DFT results

r2SCAN+rVV10 gives ordered HgSe₀.₈S₀.₂(011̄2) surface (R3m) (Se-terminated, with Hg, Se, Hg and S beneath and, on the other side, Hg-terminated, with Se, Hg, Se, Hg and S beneath) an average surface energy of the two slab faces of 0.40 J/m2 and an average isotropic surface stress (positive = tensile) of 0.1 N/m.
r2SCAN predicts that CuInTiS₄(011) surface (Imma) (terminated by a half layer of In, with Cu beneath) has an outward relaxation of surface In atoms relative to the slab center of 0.36 Å.